DFT results

formula & case & functional & remark & energy gained on bringing a Ru vacancy from far away to a neighbouring site [eV] & energy barrier for hopping into an adjacent Ru vacancy [eV] \\
\hline
V on Ru's site in amorphous Ru50Ti50 & mean over sites & r2SCAN & not checked against measurements; a learned potential made the glass; sites were chosen for an easy hop of the host's atom & -0.23 & 0.51 \\